Calculated properties

formula	symmetry	case	functional	remark	energy of formation [eV]
YNi3AlB	#191	neutral Ni_B, vs. pure elements, 36 atoms/cell	HSE06	doubtful: it includes the strain energy of another functional's geometry	2.26
CsCuCdSe2	#12	neutral V_Cu, vs. pure elements, 30 atoms/cell	PBEsol	-	0.88
CoPd2Ni9	P4/mmm	neutral Pd-on-Ni antisite (site 2 of 4), 48-atom cell, from the pure elements	PBEsol	-	0.16
Nb2Pd9Bi	#123	neutral V_Pd (site 4 of 4), vs. pure elements, 24 atoms/cell	vdW-DF3-opt2	doubtful: it includes the strain energy of another functional's geometry	1.44
CoPdGe4	#166	neutral H_i, vs. pure elements, 24 atoms/cell	SCAN+rVV10	doubtful: it includes the strain energy of another functional's geometry	0.87
Sr2Pt4Si3	C2	neutral Si-on-Pt antisite (3-fold site), 36-atom cell, from the pure elements	PBEsol	-	1.13
BaAg10Zn2	#2	neutral V_Zn, vs. pure elements, 26 atoms/cell	optB86b-vdW	doubtful: it includes the strain energy of another functional's geometry	1.01
Mn2Fe3Ga3	#47	neutral V_Fe (site 2 of 3), vs. pure elements, 32 atoms/cell	PET-OMat-S (machine-learned potential)	-	1.37
Zn8S4Se3Te	#25	neutral S_Se (site 2 of 2), vs. pure elements, 32 atoms/cell	r²SCAN+rVV10	doubtful: it includes the strain energy of another functional's geometry	-0.34
YbRu2P2	#139	neutral V_Yb, vs. pure elements, 25 atoms/cell	rMS-RPBEl	doubtful: it includes the strain energy of another functional's geometry	3.62
Zr3SnTe8	#186	neutral Sn_Te (site 4 of 4), vs. pure elements, 24 atoms/cell	PET-OMat-S (machine-learned potential)	-	0.81
Sc2IrInO8	#65	neutral Ir_Sc, vs. pure elements, 24 atoms/cell	r2SCAN	-	6.30
YAu2GaAl	#129	neutral V_Au (4-fold site), vs. pure elements, 30 atoms/cell	r2SCAN	-	1.18
Ag3Te	Pm-3m	neutral Te vacancy, 32-atom cell, Ag-rich	r2SCAN	doubtful	1.17
AlB2P2As	#36	neutral V_As, vs. pure elements, 72 atoms/cell	r2SCAN	-	3.29
GaAlSb2	#21	neutral V_Sb (site 2 of 2), vs. pure elements, 24 atoms/cell	WC	doubtful: it includes the strain energy of another functional's geometry	2.96